1. BiAuS<sub>2</sub> (space group Pnma): HSE06+D3 heat of formation -0.19 eV atom⁻¹
2. Cs<sub>2</sub>Ba<sub>2</sub>SrO<sub>4</sub> (space group P3m1): r2SCAN+rVV10 heat of formation -2.31 eV atom⁻¹